First-principles data

bare monoclinic HfO2(-111), ordered monolayer of the sulfonic acid C12H26O3S (R-SO3H → RSO3* + H*, R = dodecyl, H* on a surface anion), 4.58 molecules per nm², 2 per cell
functional: rev-vdW-DF2
number of gauche bonds in the tails: 0 per cell
mean number of bonds to the surface: 1.5 per molecule
mean bond length from the molecule's O to the surface's Hf: 2.18 Å